rhombohedral InAlO<sub>3</sub> (R-3c)
functional: PBEsol
shear modulus (Hill average): 76.41 GPa
Young's modulus (Hill average): 203.0 GPa
elastic constant C11: 328.9 GPa
elastic constant C12: 228.9 GPa
elastic constant C13: 95.48 GPa

tetragonal HfSi<sub>3</sub>C<sub>4</sub> (P-4m2)
functional: PBEsol
remark: doubtful
hole mass (harmonic mean over directions): 0.728 m_e

tetragonal YMo<sub>4</sub>N<sub>5</sub> (P4/mmm), +3% uniaxial strain along [001], other dimensions held
functional: PBEsol
theoretical band gap: 0.00 eV

orthorhombic AgIn<sub>3</sub> (Immm)
functional: PBEsol
volume: 23.9 Å³/atom

rhombohedral CoNi<sub>3</sub>Si<sub>4</sub> (R3)
functional: PBE
theoretical band gap: 0.00 eV

rhombohedral ZnCl<sub>2</sub> (R-3m)
functional: PBE+D3(BJ)
lowest optical phonon at the zone centre (negative if imaginary): 119.6 cm⁻¹
mean electronic relative permittivity: 3.562

IrCo2Al (P4/mmm)
functional: PBEsol
remark: doubtful
lattice constant c: 6.818 Å

LaB2 (P6/mmm), -1.5% biaxial strain in the (11-20) plane
functional: PET-MAD-S 1.6 (machine-learned potential)
remark: without LO-TO splitting
highest zone-center phonon frequency: 573 cm-1